Simulation summary

When the elementary step Ni(CO)<sub>4</sub>* → Ni(CO)<sub>3</sub>* + CO* on NiAl(110) (Al/Ni termination) precovered with 4.3 CO per nm² (0.94 nm² cell) is calculated with rev-vdW-DF2, the TS imaginary mode frequency with a frozen slab (absolute value) is 17 cm-1, the net Bader charge on the adsorbate in the activated complex is -0.83 e and the ZPE difference between transition state and initial state is 0.00 eV.